Computed values

ωB97M-V//r2SCAN+rVV10 predicts that HfI4 adsorbed on a full inhibitor layer of ethanol (bound by EtOH + OH* → C2H5O* + H2O; 5.9 per nm²), less one molecule per cell, on amorphous HfO2 with 6.7 OH per nm² (1.19 nm² cell) (remark: not checked against measurements; one patch of a glass that a learned potential made) has an energy change on adsorption of the intact molecule (negative if bound) of -0.93 eV.
LAK on r2SCAN geometries predicts that an O atom (bonded to 1 In and 2 Ga; 3.29 Å from the defect) at interstitial H (charge +1; as a hydroxyl; nearest metals Zn at 2.2 Å, Ga at 2.4 Å, In at 2.7 Å, Ga at 2.8 Å and In at 2.9 Å) in a-InGaZnO4 (remark: such values missed their lab check; a learned potential made the glass) has a nuclear quadrupole coupling constant C_Q of ¹⁷O of 4.91 MHz.
r2SCAN+rVV10 predicts that the etch step HBr(g) → Br (on 2 Sr) + H (on 1 O) (HBr splitting its H-Br bond, starting over Sr and O) on hydroxylated tetragonal SrTiO3(001), SrO-ended, with 3.3 OH that bridge two Sr and 3.3 lattice OH per nm² (1.21 nm² cell) (remark: the surface is metastable, as it has a lower form) has a zero-point contribution to the reaction energy, referenced to the separated reactants and taken to the product of 0.15 eV.
rev-vdW-DF2 gives surface-bound SiHBr on silicon-terminated NbSi2(10-12) a minimum Si-Si bond length between adsorbate and surface of 2.46 Å, a smallest bond length between Si of the adsorbate and Nb of the surface of 2.55 Å, a smallest bond length between H of the adsorbate and Nb of the surface of 1.91 Å, an adsorbate Si–H bond length of 1.74 Å and an adsorbate Si–Br bond length of 2.25 Å.
LAK on r2SCAN geometries predicts that a Ga atom (bonded to 5 O; 2.59 Å from the defect) at an O vacancy (charge +2; the missing O was bonded to 1 In and 2 Ga; nearest metals Ga at 2.1 Å, In at 2.4 Å, Ga at 2.6 Å, In at 3.3 Å and In at 3.3 Å) in amorphous In-Ga oxide (In:Ga = 2:1) (remark: such values missed their lab check; a learned potential made the glass) has a C_Q (e²qQ/h) of ⁷¹Ga of -20.9 MHz.
HSE06-D3(BJ)//r2SCAN+rVV10 gives the reaction Al* + PMe3(g) → Al(PMe3)* at a top Al atom (originally bonded to 5 F) on a-AlF3 (1.39 nm² slab cell) (remark: not checked against measurements; a state may be metastable; one site of one small amorphous model) a ΔE of ligand uptake of -1.21 eV.
r2SCAN+rVV10 predicts that a Pca2_1 Hf0.5Zr0.5O2 (011) slab in vacuum (8 cation layers) (c is the polar axis, cation planes alternate between Hf and Zr, per 1×2 cell of 75 Å²: 3 × F⁻ addition on the positive surface, 3 × O-to-F exchange on the negative surface) (remark: not checked against measurements; the k-mesh can miss a band edge) has a bulk-based EA of the positively polarized surface of 2.57 eV and an EA (bulk band edge, negative polar face) of 2.58 eV.
HISS gives V_O–N complex near the a-SiO2/a-InGaZnO4 interface (in the amorphous InGaZnO4, 2.2 Å away from interface 1) (remark: one site in one model; a metastable level in HSE06; a nearby site is lower; a lower state of another sort isn't counted; includes a wider rearrangement of the stack; the same calculation in HSE06 missed its lab check) an Et − Ev (+3/+2), a-InGaZnO4 of 1.58 eV.
DFT-r2SCAN predicts that the monoclinic β polymorph of Ga2O3 (C2/m) with Ga-site Al doping (site fraction 8.33%, dopant density 3.2×10²¹/cm³) (ordered array of neutral impurities, 6 nearest-neighbor O, pure host's r2SCAN lattice, local symmetry Cs, spin-orbit coupling neglected) (remark: not checked against measurements; another form is close in energy, and other methods may prefer it) has a v_doped/v_undoped (conduction band velocity, supercell folding corrected, at the filling level for one electron per dopant) of 0.98, an unfolded conduction-band spectral weight at the Fermi level expected for one electron per dopant of 98 %, a fraction of conduction-band weight on aluminum at the level one electron per dopant would fill to of 1.0 % and a contribution of the replaced host atom to the conduction band before doping, at the Fermi level for one electron per dopant of 4.0 %.
ωB97X-D3(BJ) gives gaseous AsHMe (name: hydrido(methyl)arsenic) a zero-point vibrational energy of 1.183 eV, a lowest vibrational frequency in the harmonic approximation of 202 cm^-1 and a maximum harmonic wavenumber ν̃_max of 3171 cm^-1.
BEEF-vdW on rescaled rev-vdW-DF2 geometries gives In in place of one Rh atom in the top plane of the Rh(111) surface (remark: the same calculation in rev-vdW-DF2 missed its lab check on pure metals) an E_subst for In replacing Rh, with μ(In) = E(InH3, gas) − (3/2)E(H2, gas) and μ(Rh) = E(solid Rh) per atom of -3.52 eV and an energy change on moving the impurity to this site from an equivalent site 4.3 Å below the surface of -1.35 eV.
r2SCAN+rVV10 gives the reaction O-H* + O-Hf(C5H5)(NMe2)2* → (O)2Hf(C5H5)(NMe2)* + HNMe2 (later ligand exchange; following O-H* + HfCp(NMe2)3 → O-Hf(C5H5)(NMe2)2* + HNMe2; the grafted Hf is bonded to one O and one OH of the surface) on hydroxylated hexagonal La2O3(0001), with 10.0 OH per nm² (1.20 nm² cell) (remark: this method missed its lab check on barriers) a forward activation energy of 0.24 eV, a reverse barrier height with respect to the products in their adsorbed state of 0.40 eV and an overall kinetic barrier for reaction and desorption (largest cumulative climb between any state and a later one) of 0.66 eV.